Computed values

formula; symmetry; theory; calculated blueshift of the absorption onset from the bandgap [eV]; optical absorption edge at 10 μm⁻¹ (direct transitions only) [eV]; direct optical absorption coefficient α at λ = 589 nm [per μm]; maximum theoretical PV efficiency for a 0.5-micrometer-thick absorber (direct absorption only) [%]
BaLaCuS3; Pnma; r²SCAN shifted to the HSE06 gap; 0.20; 3.23; 0.79; 17.3